DFT results

According to r2SCAN with half a core hole, an O atom (neighbours Zn at 1.87 Å (which has 4 O), Ga at 1.95 Å (5 O), Zn at 2.07 Å (4 O), In at 2.28 Å (5 O); 2.17 Å from the defect) at an O vacancy (charge +2; the missing O was bonded to 1 In, 1 Ga and 2 Zn; nearest metals Zn at 1.9 Å, Ga at 2.0 Å, In at 2.0 Å, Zn at 2.7 Å and Zn at 3.7 Å) in amorphous indium gallium zinc oxide with an atomic ratio of In:Ga:Zn = 2:1:1 (1 eV broadening applied, energy calibrant: measured ZnO peak) (remark: such values missed their lab check; a learned potential made the glass; includes a lasting rearrangement of the glass) has a photon energy at which the O K-edge absorption cross section first reaches 0.25 Mb of 531.71 eV, an O K-edge XAS intensity-weighted average energy (IWAE, 528–548 eV) of 538.93 eV, an E_peak (O K-edge XAS, peak 1 of 3) of 534.6 eV, an O K-edge XAS peak position (peak 2 of 3) of 542.3 eV and a position of the 3rd of 3 oxygen K-edge X-ray absorption peaks of 544.7 eV.

According to r2SCAN+rVV10, a single Co adatom on the Mo(110) surface whose outermost layer is one-quarter Ir (remark: not checked against measurements; the added element's arrangement is assumed) has an adatom migration barrier for hopping in the most favourable direction of 0.700 eV.

At the PBEsol on HSE06 geometries level, Zn replacing Si in zinc-blende Si0.5Ge0.5 (an ordered alloy, charge -1, spin 1/2, about Cs symmetry, nucleus: Ge with 4 Si at 2.40 to 2.41 Å, 3.89 Å from the atom with the most spin) (remark: probably depends on the cell's size; the isotropic part lacks core polarization) shows a ⁷³Ge Fermi contact hyperfine interaction of -2.94 MHz and a uniaxial part (A∥ − A_iso)/2 of the Ge-73 hyperfine tensor of -1.47 MHz.

According to optB88-vdW//rev-vdW-DF2, the reaction Al(N(CH3)3)* → Al* + N(CH3)3* on Al/Cu-terminated θ-CuAl2(101) (remark: this method puts whole depositions too far uphill) has a reaction energy for separately adsorbed reactants and products of 0.10 eV.

At the rev-vdW-DF2 level, the band of the W-C stretch of CH bonded to two C and W (mixed with the skeletal bend at CH bonded to two C and W; skeletal bend at C bonded to two C, N and two W; the higher in wavenumber of 2 such; one mode per cell) at the reacting site after the step aniline → NHPh* + H* (aniline dissociates at a bond to H) on bare W(110) (1.1 nm² cell) (remark: not checked against measurements; the product may have lower forms) shows a per-cell infrared absorption intensity for light polarized normal to the surface of 0.0 km/mol.

At the DFT-r2SCAN level, interstitial O in amorphous Ga-Zn-O with an Ga/Zn atomic ratio of 1/2 (at a site where it rests at charge 0 as a peroxide ion, with O bonded to Zn at 1.96 Å, Ga at 1.98 Å, and O bonded to Ga at 1.89 Å, Zn at 2.08 Å, Fermi level at the conduction band minimum, against ½O2) (remark: a learned potential made the glass; not checked against measurements, and a related check on crystals missed; one site in one model; the holes would rather be in the valence band) shows an E^f (q = 0) of 0.99 eV.

At the LAK on r2SCAN geometries level, a Ga atom (bonded to 4 O; 3.96 Å from the defect) at an O vacancy holding one H (charge +1; as H on metal; the missing O was bonded to 1 In, 1 Ga and 2 Zn; nearest metals In at 2.0 Å, Zn at 2.1 Å, Zn at 2.3 Å, Ga at 2.5 Å and In at 3.6 Å) in amorphous indium gallium zinc oxide with an atomic ratio of In:Ga:Zn = 3:2:1 (remark: such values missed their lab check; a learned potential made the glass; includes a lasting rearrangement of the glass) shows a ⁷¹Ga quadrupole coupling C_Q (eQV_zz/h) of -15.4 MHz.

According to RPBE, a periodically ordered alloy containing 1 Mg_Ge per 16 Ge lattice sites in Ge in Fd-3m (cell formula Ge15Mg, SG F-43m, charge 0, tensile axis [111], other σ_ij = 0) has a tensile Cauchy stress σ at a strain of 15% of 8.45 GPa, a tensile Cauchy stress σ at a strain of 17.5% of 8.67 GPa and a tensile Cauchy stress σ at a strain of 20% of 8.41 GPa.

At the DFT-r2SCAN level, Mg replacing Si neighboring B replacing Si in 4H-SiC in P63mc (Si_k–Si_k site pair, M(q = -1) = 2 μ_B, M(q = -2) = 1 μ_B) (remark: the spin is unsure; this method missed its lab check) shows a (2-/-) CTL above the VBM of 0.78 eV and a (2-/-) CTL below the CBM of 1.83 eV.

At the r2SCAN ΔSCF on r2SCAN+rVV10 geometries level, an N atom (bonded to 2 C and Zr, and to Si of the surface; one of 3 alike) of intact adsorbed ZrCp(NMe2)3 on (111)-oriented CoSi2 with a bare surface ending in the atomic planes Si, Co, Si (adsorbed at an areal density of 0.91/nm²) (remark: not checked against measurements; partly dissociated, with a bond stretched by over 18%) shows a core-level N 1s binding-energy shift (relative to N bonded to 2 C and Zr in gaseous ZrCp(NMe2)3, a mean over 3 such atoms, after adding the adsorbate-free surface's work function) of 1.34 eV, an initial-state part of the N 1s shift (relative to N bonded to 2 C and Zr in gaseous ZrCp(NMe2)3, a mean over 3 such atoms, after adding the adsorbate-free surface's work function) of 3.37 eV and a final-state (screening) part of the N 1s shift (relative to N bonded to 2 C and Zr in gaseous ZrCp(NMe2)3, a mean over 3 such atoms, after adding the adsorbate-free surface's work function) of -2.03 eV.

At the HSE06 ΔSCF on r2SCAN geometries level, an O atom (neighbours Ga at 1.77 Å (which has 4 O), Zn at 1.97 Å (3 O), Zn at 2.01 Å (5 O); 2.84 Å from the defect) at interstitial H (charge -1; as H on metal; nearest metals Zn at 1.7 Å, Zn at 1.7 Å, Zn at 3.2 Å, Ga at 3.3 Å and Ga at 3.3 Å) in gallium zinc oxide (amorphous, 1 Ga per 1 Zn) (remark: not checked against measurements; a learned potential made the glass; usually not the lowest form at this charge; without the cell's charged background, about 0.2 eV higher per unit of positive charge) shows an O 1s XPS binding energy shift vs. the mean over O atoms in the defect-free film of -1.42 eV.

According to r2SCAN ΔSCF, a Zn atom (neighbours O at 1.98, 2.02, 2.05 and 2.36 Å; H at 1.72 Å; nearest metal Zn at 2.93 Å; 1.72 Å from the defect) at two interstitial H from a split H2 (charge 0; as one H on metal and a hydroxyl; the metals nearest to either H are Zn at 1.7 Å, Zn at 1.8 Å, Zn at 2.2 Å, In at 2.6 Å and In at 2.8 Å) in amorphous In-Ga-Zn oxide (In:Ga:Zn = 2:1:3) (remark: not checked against measurements; a learned potential made the glass) has a Zn 2p XPS binding energy shift vs. the mean over Zn atoms in the defect-free film of 0.12 eV.